First-principles data

formula & space group & system & functional & remark & result \\
\hline
beta-Ga$_2$O$_3$ & C2/m & oxygen monovacancy next to an oxygen monovacancy (V$_\text{O}$–V$_\text{O}$), on O bonded to 3 Ga at 1.91 Å on average and O bonded to 3 Ga at 1.87 Å on average, magnetization 0 μB per cell at charge +2 and 1 μB per cell at charge +1 & r²SCAN & one charge is never the lowest (negative U); the host also self-traps holes; such values missed their lab check & emission width at 0 K (hole capture at charge +1) 0.46 eV \\
wurtzite GaN & - & silver interstitial defect (Ag$_\text{i}$), overall spin moment 1 μB when the defect charge is +2, 0 μB when it is +1 & HSE & such values missed their lab check & emission width at 0 K (electron capture at charge +2) 0.35 eV \\